Al6Re in Cmcm, orthorhombic, 0.2 atomic percent excess aluminum by r2SCAN + transition-state theory with r2SCAN vibrations (remark: this method missed its lab check on diffusion in compounds; a lower path may exist) -> activation energy for net-transport (non-tracer) diffusion of Al along the c axis at 300 °C 1.62 eV, log10 D_Al (cm²/s) at 100 °C, ∥ c, net transport, not tracer -23.9, log10 D_Al (cm²/s) at 300 °C, ∥ c, net transport, not tracer -16.3, log10 D_Al (cm²/s) at 400 °C, ∥ c, net transport, not tracer -14.1, D_0 of Al for net transport (not tracer), ∥ c 0.01 cm²/s, activation volume ΔV* of the net-transport diffusion coefficient of Al along c (not the tracer coefficient) -0.30 atomic volumes